tin(IV) sulfide, two-dimensional structure, in-plane strain: +3%, biaxial by PET-OMat-S+D3(BJ) (machine-learned potential) -> energy relative to the unstrained structure 18.13 meV atom⁻¹, average in-plane stress (tensile positive) 2.327 N/m
dhcp copper, [11-20] axis strained uniaxially by +1.5% by EAM (force field) -> energy relative to the unstrained structure 0.967 meV atom⁻¹, σ (uniaxial, tension positive) 1.726 GPa